First-principles data

r2SCAN+rVV10 gives the reaction [C4H9S]* + ZrCp(NMe2)3 → NMe2* + [C4H9S]Zr(C5H5)(NMe2)2 (ZrCp(NMe2)3 = (cyclopentadienyl)tris(dimethylamido)zirconium) at a full inhibitor layer of butanethiol (bound by BuSH + OH* → C4H9S* + H2O; 3.3 per nm²) on amorphous HfO2 film surface with an areal OH density of 6.7/nm² (1.19 nm² surface unit cell) (remark: not checked against measurements; one patch of a glass that a learned potential made) a ΔE_rxn (separated reactants → adsorbed products) of -0.52 eV and a reaction energy including product desorption, relative to the separated reactants of 0.23 eV.
optB88-vdW//r2SCAN+rVV10 gives the reaction C2H3O2* + H2O → AcOH + OH* at a full inhibitor layer of acetic acid (bound by AcOH → C2H3O2* + ½ H2; 6.8 per nm²) on Co (0001), bare (1.47 nm² surface unit cell) (remark: r2SCAN+rVV10 missed its lab check on layers' densities and losses; other bonds change too) a reaction energy including product desorption, relative to the separated reactants of 0.16 eV.
HSE06-D3(BJ)//r2SCAN+rVV10 gives the reaction O-H* + Ru(EtCp)2 → O-Ru(EtCp)* + EtCpH (Ru(EtCp)2 = bis(ethylcyclopentadienyl)ruthenium) at a full inhibitor layer of (dimethylamino)trimethylsilane (bound by SiMe3(NMe2) + H* → SiC3H9* + C2H7N; 2.7 per nm²), less one molecule per cell, on amorphous MoO3 with 4.1 OH per nm² (a model of molybdenum's native oxide) (1.46 nm² cell) (remark: not checked against measurements; one patch of a glass that a learned potential made) a ΔE_rxn (separated reactants → adsorbed products) of 0.21 eV and a reaction energy including product desorption, relative to the separated reactants of 1.60 eV.
optB88-vdW//r2SCAN+rVV10 gives the reaction Ru(EtCp)2 → C14H17Ru* + H* (by C-H scission; Ru(EtCp)2 = bis(ethylcyclopentadienyl)ruthenium) at a full inhibitor layer of 1,2,4-triazole (bound by triazole → C2H2N3* + ½ H2; 5.4 per nm²) on bare Cu(111) (1.48 nm² cell) (remark: not checked against measurements; the inhibitors move aside, over an unknown barrier) a ΔE_rxn (separated reactants → adsorbed products) of 0.50 eV.
rev-vdW-DF2//r2SCAN+rVV10 gives the reaction C5H4N* + H2 → pyridine + H* at a full inhibitor layer of pyridine (bound by pyridine → C5H4N* + H*; 3.8 per nm²) on bare C54-TiSi2(001) (1.57 nm² cell) (remark: r2SCAN+rVV10 missed its lab check on layers' densities and losses; the slab has a lower form) a reaction energy from the separated reactants to the separated products, with the surface annealed of 1.32 eV.
optB88-vdW//r2SCAN+rVV10 predicts that the reaction Ru(tmm)(CO)3 → Ru(tmm)(CO)2* + CO (Ru(tmm)(CO)3 = tricarbonyl(trimethylenemethane)ruthenium) at a full inhibitor layer of aniline (bound by aniline → aniline*; 0.9 per nm²) on a-Al2O3 surface covered with fluorine at 7.2 atoms/nm² (1.11 nm² surface unit cell) (remark: not checked against measurements; one patch of a glass that a learned potential made; the slab has a lower form) has a ΔE_rxn (separated reactants → adsorbed products) of 0.68 eV and a reaction energy including product desorption, relative to the separated reactants of 0.96 eV.
optB88-vdW//r2SCAN+rVV10 predicts that the reaction WF6 → WF5* + F* at a full inhibitor layer of acetylacetone (enol) (bound by Hacac → C5H7O2* + ½ H2; 2.7 per nm²), less one molecule per cell, on W (110), bare (1.48 nm² surface unit cell) (remark: not checked against measurements) has a ΔE_rxn (separated reactants → adsorbed products) of -3.62 eV.
optB88-vdW//r2SCAN+rVV10 gives the reaction Ru(tmm)(CO)3 → Ru(tmm)(CO)2* + CO* (Ru(tmm)(CO)3 = tricarbonyl(trimethylenemethane)ruthenium) at a full inhibitor layer of butylsilane (bound by SiH3(nBu) → SiC4H11* + ½ H2; 5.6 per nm²), less one molecule per cell, on TiN (100), bare (1.78 nm² surface unit cell) (remark: not checked against measurements) a ΔE_rxn (separated reactants → adsorbed products) of 1.15 eV.
rev-vdW-DF2//r2SCAN+rVV10 predicts that the reaction RuCp2 → Ru(C5H5)* + C5H5* (opening one of the surface's Si-O bonds; RuCp2 = bis(cyclopentadienyl)ruthenium) on dried amorphous SiO2, with strained, exposed Si and 1.4 free OH per nm² (1.45 nm² cell) (remark: not checked against measurements; one patch of a glass that a learned potential made; the slab has a lower form) has a ΔE_rxn (separated reactants → adsorbed products) of 0.21 eV.
rev-vdW-DF2//r2SCAN+rVV10 predicts that the reaction AlMe3 → C3H8Al* + H* (by C-H scission; AlMe3 = trimethylaluminium) on model Ru native oxide: disordered RuO2 overlayer on Ru(0001), 3.8 OH per nm² (1.57 nm² surface unit cell) (remark: not checked against measurements; a structure isn't fully relaxed; its electronic state is in doubt; one patch of a glass that a learned potential made; other bonds change too; the reference surface relaxed to a lower form) has a ΔE_rxn (separated reactants → adsorbed products) of -1.53 eV.
rev-vdW-DF2//r2SCAN+rVV10 predicts that the reaction MoO2Cl2 → MoO2Cl* + Cl* at a full inhibitor layer of (dimethylamino)trimethylsilane (bound by SiMe3(NMe2) → SiC3H9* + C2H6N*; 1.1 per nm²), less one molecule per cell, on Ru(0001) + (2×2)-O_hcp at θ = 1/4 (1.76 nm² surface unit cell) (remark: not checked against measurements) has a ΔE_rxn (separated reactants → adsorbed products) of -2.93 eV.
optB88-vdW//r2SCAN+rVV10 gives the reaction Ru(acac)2(CO)2 → RuC12H14O6* (in which the surface's O-H bond parts; Ru(acac)2(CO)2 = bis(acetylacetonato)dicarbonylruthenium) on wurtzite CoO(0001) with 5.7 bridging OH per nm² (a model of cobalt's native oxide) (1.40 nm² cell) (remark: not checked against measurements; this method nearly closes the oxide's gap) a ΔE_rxn (separated reactants → adsorbed products) of -1.47 eV.